DFT results

r2SCAN+rVV10 with HSE06 band edges run on monoclinic BiSnBS4 (space group P2_1), tin on the bismuth site (Sn_Bi) (remark: further charges may be stable) finished: (0/-1) defect level above the top of the valence band = 0.40 eV, (0/-1) defect level below the bottom of the conduction band = 1.66 eV